Calculated properties

Within DD-r2SCAN, B on C's site next to a vacancy of Si in 4H-SiC (P63mc) (on the hexagonal site of C and the quasi-cubic site of Si, net spin 1 μB at charge -2 and 0 μB at charge -3) (remark: the same atoms are lower as another defect; such values missed their lab check) is found to have a FWHM at 0 K of the luminescence from hole capture by a centre of charge -3 of 0.35 eV.
An In_{Ga}-V_{Ga} pair in gallium nitride (GaN) (spin magnetic moments of 2 and 1 μB in charge states -1 and -2, respectively, metastable in charge state -2) was studied in HSE06 (remark: such values missed their lab check), where its FWHM at 0 K of the luminescence from hole capture by a centre of charge -2 equals 0.34 eV.
An Y_{Hf}-H_{i} pair in monoclinic HfO2 (P21/c) (total magnetic moment 0 μB for q = 0 and 1 μB for q = -1) was studied in r²SCAN (remark: one charge is never the lowest (negative U); one charge would lose its carrier to a band; the host also self-traps holes; such values missed their lab check), where its FWHM at 0 K of the luminescence from hole capture by a centre of charge -1 equals 0.52 eV.
C_{O} in ordered Hf0.5Zr0.5O2 (Pc) (initial O site with Hf×2, Zr×2 at ⟨d⟩ = 2.19 Å, final O site after gaining an electron with Hf×2, Zr×2 at ⟨d⟩ = 2.19 Å, spin moment 0 μB at q = +4, 1 μB at q = +3, metastable configuration for q = +3) was studied in DD-r2SCAN (remark: it has rearranged away from the named sites; the host also self-traps holes; such values missed their lab check), where its FWHM at 0 K of the luminescence from hole capture by a centre of charge +3 equals 0.49 eV.